With RPBE, we obtain for Ta5W3 (space group P4/mmm) (remark: +1.08 eV on another face) a ΔE_H* − ΔE_N* (RPBE) of 1.716 eV.